First-principles data

According to r²SCAN, tetragonal AlIn2Sc3 (P4/mmm) has a shear modulus of elasticity of 45.8 GPa, an elastic modulus of 114 GPa, a Poisson's ratio of 0.25, a D_calc of 5.09 g/cm³, a modulus of hydrostatic compression of 74.8 GPa and a universal anisotropy of 0.89.